{"compound": "CaMg₄Ga", "space_group": "#51", "method": "r2SCAN", "spectral width of the hyperbolic regime [eV]": 0.00, "mean ε2 over 800–2500 nm (interband only, no Drude term)": 43}
{"compound": "ZnGaAl₂", "space_group": "#123", "method": "r2SCAN", "spectral width of the hyperbolic regime [eV]": 0.00, "mean ε2 over 800–2500 nm (interband only, no Drude term)": 37}
{"compound": "Ca₂ScPd₅Zn₂", "space_group": "#127", "method": "r2SCAN", "spectral width of the hyperbolic regime [eV]": 0.00, "mean ε2 over 800–2500 nm (interband only, no Drude term)": 42}
{"compound": "Sr₃Au₄Ga₄", "space_group": "#71", "method": "r2SCAN", "spectral width of the hyperbolic regime [eV]": 0.00, "mean ε2 over 800–2500 nm (interband only, no Drude term)": 42}
{"compound": "Ba2AgGa3", "space_group": "Fmmm", "method": "r2SCAN", "spectral width of the hyperbolic regime [eV]": 0.00, "mean ε2 over 800–2500 nm (interband only, no Drude term)": 27}
{"compound": "Ta6Mo", "space_group": "C2/m", "method": "r2SCAN", "spectral width of the hyperbolic regime [eV]": 0.00, "mean ε2 over 800–2500 nm (interband only, no Drude term)": 33}
{"compound": "Mg₃Au₂Ga₃", "space_group": "#63", "method": "r2SCAN", "spectral width of the hyperbolic regime [eV]": 0.00, "mean ε2 over 800–2500 nm (interband only, no Drude term)": 51}
{"compound": "Ag₃ZnGaAl", "space_group": "#11", "method": "r2SCAN", "spectral width of the hyperbolic regime [eV]": 0.00, "mean ε2 over 800–2500 nm (interband only, no Drude term)": 72}
{"compound": "TaNb₁₂Ir₃", "space_group": "#47", "method": "r2SCAN", "spectral width of the hyperbolic regime [eV]": 0.00, "mean ε2 over 800–2500 nm (interband only, no Drude term)": 68}
{"compound": "SrPd₃Bi₃", "space_group": "#176", "method": "r2SCAN+rVV10", "spectral width of the hyperbolic regime [eV]": 0.00, "mean ε2 over 800–2500 nm (interband only, no Drude term)": 37}
{"compound": "SrMg₉Al₂", "space_group": "#141", "method": "r2SCAN", "spectral width of the hyperbolic regime [eV]": 0.00, "mean ε2 over 800–2500 nm (interband only, no Drude term)": 69}
{"compound": "Y6AuSe2S3", "space_group": "C2/m", "method": "r2SCAN", "spectral width of the hyperbolic regime [eV]": 0.00, "mean ε2 over 800–2500 nm (interband only, no Drude term)": 31}